Calculated properties

compound  case  functional  remark  result
Hf(N(CH3)2)3(NH3) adsorbed on Hf/N-terminated HfN(100)  -  rev-vdW-DF2  the program warned about an electronic state  d_min(Hf–N), adsorbate Hf to surface N 2.17 Å; shortest bond from adsorbate Hf to surface Hf 3.10 Å; d_min(N–Hf), adsorbate N to surface Hf 2.29 Å; longest Hf–N bond in the adsorbed species 2.41 Å; longest C–N bond in the adsorbed species 1.47 Å; intra-adsorbate Hf–C bond length 2.66 Å
Hf(OiPr)4 adsorbed on bare TiN(100)  associative (non-dissociative) adsorption at 0.56 nm⁻²  rev-vdW-DF2  -  d_min(Hf_ads-N_surf) 1.99 Å